At the HSE06 hybrid DFT level, a (V_N + 2H) defect near the interface of Si3N4 on the polar surfaces of GaN (5.1 Å into the amorphous Si3N4 from interface 1, the Ga face, (0001), of GaN against Si3N4) (remark: one site in one model; the passivant doesn't stay bonded at the defect; includes a wider rearrangement of the stack; this method missed its lab check) shows a Fermi level position above the GaN VBM where the stable charge state changes between +3 and +2 of 1.32 eV and a Fermi level position above the GaN VBM where the stable charge state changes between +2 and +1 of 1.86 eV.
At the HSE06 hybrid DFT level, an interface-adjacent O interstitial in the SiO2/GaN(1-100) heterostructure (0.5 Å into the amorphous SiO2 from interface 1, bonded to 2 Si at charge 0, bonded to 2 Si at charge -2) (remark: one site in one model; one charge is only metastable; the defect moves or rebonds away from this site; this method missed its lab check) shows a Fermi level position above the GaN VBM where the stable charge state changes between 0 and -1 of 3.36 eV, an E_C − E_t (0/-1, GaN) of -0.15 eV, a thermodynamic transition level ε(0/-1) relative to the valence band maximum of amorphous SiO2 of 4.33 eV and a depth of the (0/-1) defect level below the conduction band edge of amorphous SiO2 of 3.14 eV.
At the HSE06 hybrid DFT level, an O vacancy near the interface of Al2O3 on GaN(0001) (1.1 Å into the amorphous Al2O3 from interface 2, the N face, (000-1), of GaN against Al2O3) (remark: one site in one model; the glass itself may hold the carrier; the defect moves or rebonds away from this site; a lower structure may be missing; this method missed its lab check) shows a Fermi level position above the GaN VBM where the stable charge state changes between +2 and 0 of 3.08 eV.